Computed values

According to r2SCAN+D3(BJ), a sheet of InGaSSe2 (R3m) (1 layer) (remark: doubtful) has an ionization energy of 4.9 eV.